First-principles data

r2SCAN, from the Fermi surface predicts that NaMo6Se2S6 (#148) has a mean plasma energy ħω_p of 1.44 eV.
r2SCAN+rVV10, from the Fermi surface predicts that intermetallic Re4Al11 (#2) has a mean plasma energy ħω_p of 1.71 eV.
r2SCAN+rVV10, from the Fermi surface gives NbWO2Br4 (#8) a mean plasma energy ħω_p of 2.47 eV.
r2SCAN, from the Fermi surface gives NbPS (#71) a mean plasma energy ħω_p of 2.69 eV.